DFT results

crystal; symmetry; case; theory; remark; formation energy [eV]
monoclinic Ni2PAs; C2/m; neutral vacancy on the Ni sublattice (next to 2 As, 2 Ni and 4 P), 32-atom cell, μi = μi(pure element); PET-OMat-S (machine-learned potential); -; 1.05
cubic Be4ReGa; F-43m; neutral C interstitial defect, 24-atom cell, μi = μi(pure element); MACE-MPA-0 (machine-learned potential); -; 1.56
AlPS2Se2; P-4; neutral P interstitial, 24-atom cell, from the pure elements; SevenNet-l3i5 (machine-learned potential); doubtful: it includes the strain energy of another functional's geometry; 1.02
trigonal In2AlSb3; P3m1; neutral vacancy on the Sb sublattice (next to 3 Al and 1 In), 24-atom cell, μi = μi(pure element); PBEsol; doubtful; 2.78
monoclinic ScSb3Se4Te2; Cm; neutral vacancy on the Sb sublattice (site 2 of 3), 30-atom cell, μi = μi(pure element); MACE-MPA-0+D3(BJ) (machine-learned potential); -; 1.28
Ga2AlNP2; Imm2; neutral N vacancy, 30-atom cell, from the pure elements; LDA; doubtful: it includes the strain energy of another functional's geometry; 2.84
trigonal Cd2SSe; P3m1; neutral Cd self-interstitial, 36-atom cell, μi = μi(pure element); revPBE; doubtful: it includes the strain energy of another functional's geometry; 2.47
Ga2AlPAs2; Pm; neutral As-on-Ga antisite (site 3 of 4), 24-atom cell, from the pure elements; LDA; doubtful: it includes the strain energy of another functional's geometry; 2.10